| compound | space group | case | theory | result | experiment |
|---|---|---|---|---|---|
| Ca6Se3O2 | C2/m | +1% biaxial (001) strain at constant perpendicular cell length | DFT-HSE06 | calculated band gap 0.71 eV | - |
| zirconium oxide | P42/nmc | strained +4.5% in shear between [100] and [001] | DFT-PBEsol | static εr 44.3 | unstrained ZrO2 (tetragonal, P42/nmc): static permittivity 26 (ceramic, 298 K, at 100 kHz) |
| Sr3SSe2 | P-3m1 | - | DFT-PBEsol | formation energy -2.11 eV/atom | - |
| Ca2STe | R3m | - | DFT-HSE06 | calculated band gap 2.14 eV | - |